Calculated properties

| Formula | Case | Theory | Remark | Result |
|---|---|---|---|---|
| S on O's site near the interface of amorphous HfO2 on monolayer MoS2 | 1.4 Å into the amorphous HfO2 from interface 2, at a site bonded to 4 Hf | r²SCAN+rVV10 | one site in one model; a metastable level in HSE06; includes a wider rearrangement of the stack; not converged with the cell's size; the same calculation in HSE06 missed its lab check | CTL (+2/+1) referenced to the VBM of single-layer MoS2 1.44 eV |
| bare InP(110) | surface In atom (bonded to 3 P, and to O of the adsorbate; 0.2 Å below the adsorbate-free surface's top heavy atom) beside the adsorbed product of the step MeOH → OMe* + H* (MeOH dissociates at a bond to H), coverage 0.68 per nm² | r²SCAN+rVV10 | the product may have lower forms | distance from In to its nearest bonded P neighbour 2.52 Å; maximum In–P bond length 2.64 Å; distance from surface In to the bonded O atom of the adsorbate 2.02 Å |
| a-In–Ga–Zn–O with cation ratio In:Ga:Zn = 1:2:1 | In atom (bonded to 5 O and 1 H; to 5 O without the defect; 2.00 Å from the defect) at an O vacancy holding one H (charge +1; as H on metal; the missing O was bonded to 1 In and 2 Ga; nearest metals Ga at 1.9 Å, In at 2.1 Å, Ga at 2.4 Å, Zn at 2.8 Å and In at 3.6 Å) | r2SCAN meta-GGA | such values missed their lab check, which had only other elements; a learned potential made the glass | C_Q(¹¹⁵In) -315 MHz; asymmetry ηQ of the quadrupole coupling tensor 0.55 |
| Si2H6(ads) → SiH3SiH2(ads) + H(ads) on Si-terminated PtSi(011), axes b < a < c, at an Cl precoverage of 6.3 nm⁻² | lateral cell area: 1.58 nm² | optB88-vdW//rev-vdW-DF2 | the same calculation in rev-vdW-DF2 missed its lab check on clean surfaces' barriers; the surface itself rearranges | reverse activation barrier from the separately adsorbed products 0.19 eV |
| splitting of surface-bound N2H4 into surface-bound NH2NH and H on the molybdenum (110) surface already carrying 2.3 ethylcyclopentadienyl ligands per square nanometer | lateral cell area: 1.75 nm² | harmonic transition-state theory on rev-vdW-DF2 | this method missed its lab check on clean surfaces' barriers | lg(k_fwd/s⁻¹) at 200 °C 9.4; lg(k_fwd/s⁻¹) at 300 °C 10.0; lg(k_fwd/s⁻¹) at 400 °C 10.5; log10 kb (s⁻¹ per site, unit coverages) at 300 °C -2.0 |
| SiH3 on acac-precovered Rh(211) (1.7 acac/nm²) | 1.78 nm² cell, acac: acetylacetonate | rev-vdW-DF2 | this method missed its lab check on clean surfaces; an adsorbed state may be short-lived; a bond is so stretched that an adsorbate may be little more than its pieces; the clean surface was searched harder than the layer; the clean surface's cell may differ in width | E_ads − E_ads(clean surface), positive if weaker 0.10 eV |
| Mn transport along the (11-22)/[1-100] symmetric tilt grain boundary in hexagonal close-packed Ru | - | DFT (PBEsol) | the same calculation in r2SCAN missed its lab check | migration energy of the substitutional manganese–ruthenium vacancy complex along [1-100] 1.83 eV; migration energy of the substitutional manganese–ruthenium vacancy complex along [11-2-3] 1.14 eV; migration energy of the Mn interstitial or interstitialcy along [1-100] 2.61 eV; migration energy of the Mn interstitial or interstitialcy along [11-2-3] 2.41 eV |
| slab model of the monoclinic ZrO2 (111) surface (P21/c, free-standing, 6 cation layers) | clean surfaces, 1 substitutional Ti for Zr in a 49 Å² lateral cell, dopants in the outermost cation layer | LDA on r²SCAN+rVV10 geometries | the same calculation in r2SCAN+rVV10 missed its lab check | titanium segregation energy E_seg (zero at mid-film, negative = more stable) -0.318 eV per Ti |